Simulation summary

With r2SCAN, we obtain for orthorhombic bromine chloride in Cmcm, no. 63 a calculated minimum direct energy gap of 2.263 eV.

Calculations on monoclinic Ag$_2$In$_2$Se$_3$S in Pm, no. 6 with r2SCAN yield a volume of 27.5 Å^3/atom.

Calculations on trigonal B$_2$NP in P3m1, no. 156 ((10-10) biaxial strain, ε = +2%) with PBEsol yield a strain-induced change in total energy of 12.19 meV atom⁻¹ and a mean in-plane normal stress in the tension-positive convention of 11.02 GPa.

Calculations on tetragonal RbKCdS$_2$ in I-4m2, no. 119 with PBEsol+D3(BJ) yield a calculated band-gap energy of 1.05 eV.

With r2SCAN, we obtain for monoclinic GeCO$_2$Cl in C2/m, no. 12 (remark: without LO-TO splitting) a highest-frequency Γ mode without LO–TO splitting of 1695 1/cm.

Calculations on wurtzite indium(III) phosphide in P6$_3$mc, no. 186 (shear strain of +4.5% between the [11-20] and [0001] directions) with AM05 yield a lowest Γ-point phonon frequency excluding acoustic modes (imaginary reported as negative) of 53.01 1/cm.

With r2SCAN, we obtain for orthorhombic WMoIrCo in Pmmm, no. 47 a crystal density of 15.91 g/cm3, a mean nearest-neighbour (NN) spacing of 2.688 Å, an a-axis lattice constant of 3.797 Å, a lattice parameter b of 3.804 Å, a c-axis length of 3.836 Å and a mean distance between the cobalt site and the 12 closest atoms of 2.696 Å.

With vdW-DF-C09, we obtain for SrPtWO6 in P312 (remark: doubtful) an average electron effective mass of 2.40 m₀.

Calculations on cubic magnesium hexafluorostannate in Fm-3m, no. 225 with PBEsol yield a formation energy per atom of -2.90 eV/atom.

Calculations on tetragonal Pt$_2$RhAuZn$_2$ in I4/mmm, no. 139 with PET-OMAD-S (machine-learned potential) yield a G$_{VRH}$ of 51.98 GPa, an isotropic Young's modulus in the Voigt–Reuss–Hill (VRH) scheme of 143.2 GPa, a highest zone-center phonon frequency of the computed cell of 225.9 1/cm, an energy of mixing ΔE$_{mix}$ (reference states: Pt$_3$AuZn$_2$ and Rh$_3$AuZn$_2$, both in space group P4/mmm) of -1.171 meV atom⁻¹, a Poisson's ratio ν$_H$ in the Hill approximation of 0.378 and a polycrystalline P-wave velocity of 4.085 km/s.

With r2SCAN, we obtain for c-boron nitride ((110) biaxial strain, ε = +0.8%) a strain-induced change in total energy of 2.200 meV atom⁻¹ and a mean in-plane normal stress in the tension-positive convention of 8.077 GPa.

With LDA+U, we obtain for cubic FePbF$_6$ in Fm-3m, no. 225 a magnetic moment per atom of 0.53 μB per atom.

With HSE06, we obtain for In3Ga2Sb5 in R3m a volume of 32.6 Å^3/atom.

With PBEsol, we obtain for tetragonal LaNi$_2$Ge$_2$ in I4/mmm, no. 139 (remark: without LO-TO splitting) a highest-frequency Γ mode without LO–TO splitting of 244 1/cm.

With optB88-vdW, we obtain for γ-titanium aluminide in P4/mmm, no. 123 a lowest Γ-point phonon frequency excluding acoustic modes (imaginary reported as negative) of 259.0 1/cm.

Calculations on tetragonal PoAlGaTe$_4$ in I-4, no. 82 with r2SCAN yield a lowest Γ-point phonon frequency excluding acoustic modes (imaginary reported as negative) of 64.56 1/cm, a mean high-frequency relative permittivity of 10.42 and a static refractive index n(0) averaged over directions of 3.228.

Calculations on tetragonal LaPtGe$_2$Si in I4mm, no. 107 with PBEsol yield a lowest Γ-point phonon frequency excluding acoustic modes (imaginary reported as negative) of 89.68 1/cm.

Calculations on hexagonal strontia in P6$_3$/mmc, no. 194 with LDA yield a calculated band-gap energy of 2.89 eV. Measurements on SrO (Fm-3m) find a band gap of 5.8 eV.

With DD-RSH-CAM, we obtain for tetragonal strontium orthosilicate in I4/mmm, no. 139 (using the Ca$_2$SiO$_4$ cell parameters) a calculated band-gap energy of 7.50 eV.

Calculations on Sr2TlInBrCl5 in P1 with MACE-MPA-0 (machine-learned potential) yield a polycrystalline transverse sound velocity of 1.367 km/s and a Θ$_D$ (elastic) of 138.3 K.

With PBEsol+SOC, we obtain for rhombohedral NiZrO$_3$ in R-3, no. 148 ((10-10) biaxial strain, ε = +1.5%) a magnetic moment per atom of 0.40 μB per atom.

Calculations on monoclinic Rb$_2$HOBr in P2$_1$/m, no. 11 with PET-MAD-S 1.6+D3(BJ) (machine-learned potential) yield a volume of 25.5 Å^3/atom.

Calculations on BeAg₂PbSe₄ in I4̄ (keeping the BeAg₂GeSe₄ lattice) with HISS+SOC yield a calculated band-gap energy of 1.28 eV.

With rVV10, we obtain for Na2AcYTe2S2 in P2/m (remark: doubtful: it includes the strain energy of another functional's geometry) an energy of mixing ΔE$_{mix}$ (reference states: Na$_2$AcYS$_4$ and Na$_2$AcYTe$_4$, both in space group P2/m) of 79.61 meV atom⁻¹.

Calculations on NbMo2 in Cmmm (on the lattice of WMo2) with HSE06 yield a calculated band-gap energy of 0.00 eV.

With HSEsol, we obtain for cubic CrAl in Pm-3m, no. 221 (remark: not the ground state; without LO-TO splitting) a highest-frequency Γ mode without LO–TO splitting of 330 1/cm.

With r2SCAN, we obtain for Nb5Ga in P2/m (-0.75% uniaxial strain along [100]) a longest Nb–neighbour distance in the first coordination sphere of 3.452 Å.

With PET-OMAD-S (machine-learned potential), we obtain for tetragonal ScAlIr$_2$ in P4/mmm, no. 123 a G$_{VRH}$ of 101.6 GPa, an isotropic Young's modulus in the Voigt–Reuss–Hill (VRH) scheme of 260.7 GPa, a highest zone-center phonon frequency of the computed cell of 333.3 1/cm, a Poisson's ratio ν$_H$ in the Hill approximation of 0.283, a polycrystalline P-wave velocity of 5.104 km/s and a polycrystalline transverse sound velocity of 2.809 km/s.

With HSE06, we obtain for tetragonal BeCdSi$_2$As$_4$ in I-4, no. 82 (ε_[001] = -0.75%, uniaxial) a strain averaged over the two transverse directions of 0.241 %.

Calculations on hexagonal YPd$_2$Al in P6$_3$/mmc, no. 194 (shear strain of +1.12% between the [11-20] and [1-100] directions) with HSE06 yield a lowest Γ-point phonon frequency excluding acoustic modes (imaginary reported as negative) of 73.25 1/cm.

With PET-OMAD-S (machine-learned potential), we obtain for Pb6S5 in C2/m (remark: without LO-TO splitting) a highest-frequency Γ mode without LO–TO splitting of 223 1/cm.

With PBEsol, we obtain for HfSc3Ir2 in Fmm2 (remark: without LO-TO splitting) a highest-frequency Γ mode without LO–TO splitting of 239 1/cm.